Computed values

compound, space group, system, method, remark, result
LuAuSi (11-20) surface, "P-6m2, hexagonal", 8.5 Å thick, DFT-PBEsol, -, average DOS within approximately ±0.2 eV of the Fermi level 0.565 states/eV per atom
Be2Hf, "P6/mmm, hexagonal", -, DFT (LDA), -, average DOS within approximately ±0.2 eV of the Fermi level 0.556 states/eV per atom; avg. Fermi velocity vF 4.774 10⁵ m/s
Sc2Cu2In (100) surface, "P4/mbm, tetragonal", 14.3 Å thick, DFT (LDA), -, average DOS within approximately ±0.2 eV of the Fermi level 0.894 states/eV per atom
Pd2Ga2Al, -, "(10-10)-cut slab, ~11 Å thick, indexed on the ordered crystal's axes, outermost Ga replaced by Tl", DFT-PBEsol, -, average DOS within approximately ±0.2 eV of the Fermi level 0.406 states/eV per atom
Nb7Ru, I4/mmm, "(100) surface, 6.9 Å film", DFT-r2SCAN, -, average DOS within approximately ±0.2 eV of the Fermi level 1.127 states/eV per atom
Pt2Ag5, -, "(100)-cut slab, thickness ≈ 9 Å, indexed as {310} in the underlying cubic cell, Li substituted for the outermost Ag", DFT (LDA), doubtful, average DOS within approximately ±0.2 eV of the Fermi level 0.337 states/eV per atom
CaRhBi2 (100) surface, "P4/nmm, tetragonal", 9.0 Å thick, DFT-PBEsol, -, average DOS within approximately ±0.2 eV of the Fermi level 0.328 states/eV per atom
WNi3Zn2, "P4/mmm, tetragonal", -, DFT-PBEsol, -, average DOS within approximately ±0.2 eV of the Fermi level 0.558 states/eV per atom